Simulation summary

| Compound | Symmetry | Case | Functional | Remark | Result |
|---|---|---|---|---|---|
| AlNiMoTa (1 1 0) | F-43m | 10.8 Å film | HISS | - | electronic DOS in a window of about ±0.2 eV centered on the Fermi energy 0.303 states/eV per atom |
| RuZn4 | I4/m | - | PBEsol | - | electronic DOS in a window of about ±0.2 eV centered on the Fermi energy 0.412 states/eV per atom; modulus of rigidity (Hill average) 49.71 GPa; Young's modulus (Voigt–Reuss–Hill average) 133.2 GPa; second-order elastic constant C11 197.2 GPa; second-order elastic constant C12 93.49 GPa; second-order elastic constant C13 127.7 GPa |
| GaCuSrSi₂ (1 0 0) | I-4m2 | 6.4 Å film | r²SCAN+SOC | - | electronic DOS in a window of about ±0.2 eV centered on the Fermi energy 0.325 states/eV per atom |
| Au₅Ta (10-10) | P-62m | 8.5 Å film | r²SCAN | - | electronic DOS in a window of about ±0.2 eV centered on the Fermi energy 0.650 states/eV per atom |
| SnCuZr (11-20) | P-6m2 | 8.8 Å film | LDA | - | electronic DOS in a window of about ±0.2 eV centered on the Fermi energy 0.610 states/eV per atom |
| Ti₅O₂ | - | (001) slab, about 8 Å thick, with V for the outermost Ti | HSE06 | - | electronic DOS in a window of about ±0.2 eV centered on the Fermi energy 0.461 states/eV per atom |
| Al₃Sc₂La | - | (110) slab, about 12 Å thick (on the ordered crystal's own axes) | PBEsol | - | electronic DOS in a window of about ±0.2 eV centered on the Fermi energy 0.634 states/eV per atom |
| Zn₂Au₄LaMg (10-10) | R-3m | 6.4 Å film | PBEsol | - | electronic DOS in a window of about ±0.2 eV centered on the Fermi energy 0.473 states/eV per atom |
| Nb₄TiGe₃ (1 0 1) | I4/mcm | 11.2 Å film | vdW-DF3-opt2 | - | electronic DOS in a window of about ±0.2 eV centered on the Fermi energy 0.738 states/eV per atom |
| Al₆CuAgNi₂ (11-20) | P3m1 | 6.2 Å film | HSE06 | doubtful | electronic DOS in a window of about ±0.2 eV centered on the Fermi energy 0.268 states/eV per atom |
| Ni₅GeAs₂ | - | (001) slab, about 11 Å thick (on the ordered crystal's own axes), with Sb for the outermost As | LDA | - | electronic DOS in a window of about ±0.2 eV centered on the Fermi energy 0.626 states/eV per atom |
| Cu₂Y₃ (1 1 0) | Cmmm | 8.5 Å film | HSE06 | - | electronic DOS in a window of about ±0.2 eV centered on the Fermi energy 0.685 states/eV per atom |
| NbTi₅ | Amm2 | - | PBEsol | - | electronic DOS in a window of about ±0.2 eV centered on the Fermi energy 1.362 states/eV per atom; modulus of rigidity (Hill average) 35.82 GPa; Young's modulus (Voigt–Reuss–Hill average) 97.94 GPa; Poisson's ratio (Hill) 0.367; aggregate compressional wave velocity VP 5.584 km/s; S-wave velocity of the polycrystalline material 2.558 km/s |
| Ti₃ZrTe₈ | R-3m | atomically thin sheet, 2 layers | LDA | doubtful | electronic DOS in a window of about ±0.2 eV centered on the Fermi energy 0.326 states/eV per atom |
| AgCu4Al2 | I4/mmm | (100) surface, 7.5 Å film | PBEsol | - | electronic DOS in a window of about ±0.2 eV centered on the Fermi energy 0.327 states/eV per atom |
| CrV (0 1 0) | Cmmm | 6.2 Å film | LDA (VWN) | - | electronic DOS in a window of about ±0.2 eV centered on the Fermi energy 1.270 states/eV per atom |
| AlAu₈ (1 0 1) | I4/mmm | 14.4 Å film | HSE06 | - | electronic DOS in a window of about ±0.2 eV centered on the Fermi energy 0.291 states/eV per atom |
| NiFe₂Mn (11-20) | P3m1 | 4.9 Å film | HSE12s | - | electronic DOS in a window of about ±0.2 eV centered on the Fermi energy 0.259 states/eV per atom; spin polarisation near the Fermi level 15.79 %; max. atomic spin moment ms 4.498 Bohr magnetons |
| Sn₄Ag₃ | C2/m | - | PBEsol | - | electronic DOS in a window of about ±0.2 eV centered on the Fermi energy 0.368 states/eV per atom; modulus of rigidity (Hill average) 18.57 GPa; Young's modulus (Voigt–Reuss–Hill average) 51.31 GPa; Poisson's ratio (Hill) 0.382; aggregate compressional wave velocity VP 3.410 km/s; S-wave velocity of the polycrystalline material 1.493 km/s |
| Ti3WIr2 | - | (110) film, about 9 Å thick ({110} on the underlying cubic axes), with Ni for the outermost Ir | PBEsol | - | electronic DOS in a window of about ±0.2 eV centered on the Fermi energy 1.008 states/eV per atom |
| Mo₃V₂Nb₄ (10-10) | P-3m1 | 11.6 Å film | HSE06 | - | electronic DOS in a window of about ±0.2 eV centered on the Fermi energy 0.764 states/eV per atom |
| AlNiPdHf | P-3m1 | - | PBEsol | - | electronic DOS in a window of about ±0.2 eV centered on the Fermi energy 0.552 states/eV per atom; modulus of rigidity (Hill average) 62.88 GPa; Young's modulus (Voigt–Reuss–Hill average) 167.7 GPa; second-order elastic constant C11 260.1 GPa; second-order elastic constant C12 131.9 GPa; second-order elastic constant C13 116.5 GPa |
| CuAg₃ (1 0 1) | P4/nmm | 8.4 Å film | mTASK | - | electronic DOS in a window of about ±0.2 eV centered on the Fermi energy 0.311 states/eV per atom |
| VNb₅ (1 1 0) | C2/m | 9.2 Å film | PBEsol | - | electronic DOS in a window of about ±0.2 eV centered on the Fermi energy 1.403 states/eV per atom |
| SnIr₂U₂ (1 0 0) | P4/mbm | 11.4 Å film | PBEsol | - | electronic DOS in a window of about ±0.2 eV centered on the Fermi energy 2.221 states/eV per atom; spin polarisation near the Fermi level 60.08 %; max. atomic spin moment ms 1.917 Bohr magnetons |
| ZnMgSr | - | (001) slab, about 8 Å thick (on the ordered crystal's own axes), with Ba for the outermost Sr | PBEsol | - | electronic DOS in a window of about ±0.2 eV centered on the Fermi energy 0.827 states/eV per atom |
| RhRaF₆ | R-3m | - | r²SCAN | doubtful: the run may have ended in a false, metastable or unconverged electronic or spin state | electronic DOS in a window of about ±0.2 eV centered on the Fermi energy 0.699 states/eV per atom; spin polarisation near the Fermi level -99.96 % |
| CaIrO3 | R-3 | (0001) surface, 4.8 Å film | r²SCAN | - | electronic DOS in a window of about ±0.2 eV centered on the Fermi energy 0.339 states/eV per atom; spin polarisation near the Fermi level -81.15 %; max. atomic spin moment ms 0.528 Bohr magnetons |
| ZnCo₂Sc₃ (1 0 1) | P4/mmm | 8.9 Å film | mBEEF | - | electronic DOS in a window of about ±0.2 eV centered on the Fermi energy 0.870 states/eV per atom |
| Fe₃As | Pm-3m | - | r²SCAN+rVV10 | - | electronic DOS in a window of about ±0.2 eV centered on the Fermi energy 0.398 states/eV per atom; Fermi-surface average of vF 5.389 10⁵ m/s; spin polarisation near the Fermi level -19.78 %; max. atomic spin moment ms 2.902 Bohr magnetons |
| W5Mo | P4/mmm | (110) surface, 8.9 Å film | r²SCAN | doubtful | electronic DOS in a window of about ±0.2 eV centered on the Fermi energy 0.781 states/eV per atom |
| Nb₂HfSi₂ (1 0 1) | P4/mbm | 10.8 Å film | r²SCAN+SOC | - | electronic DOS in a window of about ±0.2 eV centered on the Fermi energy 0.514 states/eV per atom |